At the PBEsol on rescaled r2SCAN geometries (VASP) level, In on Si's site at the intrinsic stacking fault on (111) in SiC (F-43m) (charge -1) (remark: not checked against measurements; uncertain by about 0.01 eV from the potential step across the fault) shows a dopant segregation energy at the site closest to the fault plane, taken from the side of the polar fault with the lower dopant energy, negative values meaning segregation is favored of 0.057 eV and a minimum segregation energy over sites near the planar fault, for the side of the polar fault on which the defect has the lower energy, negative if bound to the fault of -0.038 eV. According to r2SCAN+rVV10, the tetragonal polymorph of ZrO<sub>2</sub> (P42/nmc) with 6.25% of its cation sites taken by Lu and 6.25% by Ta (stress-free, Zr<sub>28</sub>Lu<sub>2</sub>Ta<sub>2</sub>O<sub>64</sub> SQS supercell, one configuration) (remark: this method missed its lab check) has a ΔE vs. Pca2_1 of 24.0 meV per formula unit. According to ωB97M-V//PBE0-D3(BJ), the gas-phase reaction IrF5 + H2 → IrHF4 + HF (remark: not checked against measurements; oxidative addition wasn't searched) has a one-step activation enthalpy at 298 K relative to the separated reactants of 4.8 kJ/mol, an apparent Gibbs free energy barrier of the single step at 298 K and 1 bar, relative to infinitely separated reactants of 44 kJ/mol, an apparent Gibbs free energy barrier of the single step at 500 K and 1 bar, relative to infinitely separated reactants of 71 kJ/mol and an apparent Gibbs free energy barrier of the single step at 700 K and 1 bar, relative to infinitely separated reactants of 98 kJ/mol. At the r²SCAN level, a Ga atom (bonded to 4 O; 3.05 Å from the defect) at an O vacancy (charge +2; the missing O was bonded to 1 In and 2 Ga; nearest metals In at 2.2 Å, Ga at 3.0 Å, Ga at 3.0 Å, Zn at 3.1 Å and Ga at 3.4 Å) in amorphous indium gallium zinc oxide with an atomic ratio of In:Ga:Zn = 1:1:2 (remark: not checked against measurements; a learned potential made the glass; without the cell's charged background, about 0.2 eV higher per unit of positive charge; with the core hole its sign may differ) shows an initial-state Ga 1s core-level binding energy shift relative to the Ga average in the defect-free film of 0.60 eV and a Ga 1s BE shift (initial state only, same atom, defective minus pristine) of 0.47 eV. At the PBE0-D3(BJ) level, gaseous Co(guan)2 (guan: N,N'-diisopropyl-2-dimethylamidoguanidinato) (remark: a ground state's spin is unsure) shows a d_Co-N (central atom-ligand bond) of 2.016 angstrom, an intrinsic atomic orbital partial charge on the central cobalt of 1.19 e and a QTAIM atomic charge q(Co) at the central atom of 1.20 e. At the HSE06 on r2SCAN geometries level, an In atom (neighbours O at 2.09, 2.09, 2.12, 2.13 and 2.23 Å; nearest metal Ga at 2.98 Å; 2.83 Å from the defect) at interstitial H (charge 0; as H on metal; nearest metals Zn at 1.7 Å, In at 2.6 Å, In at 2.8 Å, In at 3.0 Å and Ga at 3.2 Å) in underdense amorphous InGaZnO<sub>4</sub> of density 4.75 g/cm³ (remark: a learned potential made the glass; the structure isn't a minimum in HSE06; this method's Ga and In couplings were 30 to 70% too small in two measured radicals; the isotropic part lacks core polarization; this form is never the stable one in HSE06) shows a ¹¹⁵In hyperfine tensor average (A<sub>xx</sub> + A<sub>yy</sub> + A<sub>zz</sub>)/3 of -42.5 MHz, a smallest-magnitude eigenvalue of the In-115 hyperfine matrix of -40.7 MHz, a ¹¹⁵In A-tensor principal value (middle by absolute value) of -42.4 MHz and a ¹¹⁵In A-tensor principal value (largest by absolute value) of -44.4 MHz. At the r2SCAN+rVV10 level, a free-standing slab model of the anatase (I41/amd) TiO<sub>2</sub> (100) surface containing 9 cation layers (unpassivated) (remark: not checked against measurements) shows a mean effective coordination number CN_eff for cation plane 1 from the top surface and its counterpart from the bottom surface of 4.5, a mean effective coordination number CN_eff for cation plane 2 from the top surface and its counterpart from the bottom surface of 5.7, a mean effective coordination number CN_eff for cation plane 3 from the top surface and its counterpart from the bottom surface of 5.9, a mean effective coordination number CN_eff for cation plane 4 from the top surface and its counterpart from the bottom surface of 6.0 and a mean effective coordination number CN_eff for cation plane 5 from the top surface and its counterpart from the bottom surface of 5.9. At the r2SCAN-D4//ωB97X-D3(BJ) level, the gas-phase dissociative ionization e⁻ + GaCp → Ga + Cp⁺ + 2 e⁻ (remark: not checked against measurements) shows a thermochemical threshold E<sub>th</sub>(0 K) of 11.78 eV. According to PBE0-D3(BJ)//ωB97X-D3(BJ) (ωB97X-V for some structures), an intermediate of the gas-phase reaction WCl5 + Si(NH2)4 → W(NHSi(NH2)3)Cl4 + HCl (doublet, whose only reacting bonds are the old H-N and the new W-N; second reactant: a molecular model of an amino group; surface modeled: silicon nitride) (remark: not checked against measurements; strong spin-orbit coupling is left out) has a H(298 K) − ΣH(free reactants, 298 K) of -49.5 kJ/mol. According to B3LYP-D4/C-PCM, the fourth intermediate in the aqueous cleavage of the Si-N bond of SiF3-NHSiH3 (a cluster model of silicon nitride) by water (helped by ethylenediamine) (3 further explicit waters, etchant at 1 mol/L, associative path; at this point: adduct) has a Si–N(leaving group) distance of 2.045 angstrom, a new Si–O bond length of 1.589 angstrom and an angle subtended at the central atom by the added group and the leaving group of 92 deg. At the r2SCAN+rVV10 level, the reaction O-H* + MoCl5 → O-MoCl4* + HCl at a full inhibitor layer of trimethoxy(propyl)silane (bound by Si(nPr)(OMe)3 + H* → SiC5H13O2* + CH4O; 1.8 per nm²) on O-terminated TiN(111) with 1 ML O on the sites of the next N layer and H on 1/3 of the O atoms (in-plane cell area 1.62 nm²) (remark: not checked against measurements; from a constrained structure, not a true saddle; the adsorbed precursor is ionized, so this holds only at about one per cell) shows a ΔE‡ (from the adsorbed state) of 0.92 eV. At the rev-vdW-DF2 level, Rh(CH<sub>3</sub>C(CH<sub>2</sub>)CH<sub>3</sub>)(PF<sub>3</sub>)<sub>2</sub> on the mixed Al/Rh termination of RhAl(110) (remark: a bond is so stretched that an adsorbate may be little more than its pieces; some starts fell apart, so it may be short-lived) shows a net Bader charge of the adsorbate of -0.83 e, a ΔWF on adsorption, 1.77 nm² per adsorbate of -0.23 eV and a highest harmonic wavenumber of the adsorbate of 3116 cm-1. According to r2SCAN+rVV10//rev-vdW-DF2, the decomposition of surface-bound MoO(OH) to surface-bound MoO and OH on silicon-terminated Mo<sub>3</sub>Si(110) (remark: this method puts whole depositions too far uphill) has a surface reaction energy ΔE, each adsorbate in its own cell of 0.52 eV. According to r2SCAN+rVV10, the reaction La-O + NH3 → La-NH2 + H-O of one molecule with one La-O bond in non-crystalline LaAlO<sub>3</sub> (single 2.28 Å bond picked for low TS energy, attacked La 6-fold coordinated by O, leaving O 3-fold coordinated by La with its other bonds at 103° and 114° to this one) (remark: barely checked against measurements; a learned potential made the glass; other bonds change too; probably about 0.2 eV too low, to judge by coupled cluster on molecules; the search is unsure in glasses with a metal; the attacked bond doesn't fully break) has a reaction barrier measured from the free molecule and the empty glass of -0.37 eV and an E<sub>act</sub> with respect to the molecule's most favorable state next to the bond of 0.54 eV. According to rev-vdW-DF2 on r2SCAN+rVV10 geometries, one Ar atom in BPSG with an atomic ratio B:P:Si = 3:2:14 (modeled as Si<sub>28</sub>B<sub>6</sub>P<sub>4</sub>O<sub>75</sub>) (remark: not checked against measurements; the glass is a bond-switching model) has an overall permeation barrier along the optimal minimum-energy path (MEP) through the glass, referenced to the isolated gas species (5-cell median) of 1.08 eV and a median of E<sub>TS</sub> − E<sub>min</sub> for diffusion over 5 cells (TS: highest point of the easiest path through the glass, min: lowest-energy site) of 1.23 eV. According to r2SCAN (VASP), S on Ge's site at the extrinsic stacking fault on (111) in Ge (Fd-3m) (charge 0) (remark: not checked against measurements; the reference site may not be converged; a lower structure may be missing) has a segregation energy at the site closest to the fault plane (negative = bound) of -0.157 eV, an E<sub>seg</sub> at the most stable site near the fault, negative for binding of -0.230 eV and a change in fault energy per 1% of sites, estimated for a dilute random solid solution of -16.8 mJ/m².